Calculations on LaYS3 [No. 156] (+0.5% uniaxial strain parallel to [11-20]) with DFT-LDA yield an energy relative to the unstrained cell of 0.053 meV/atom and a uniaxial stress, positive in tension of 0.147 GPa.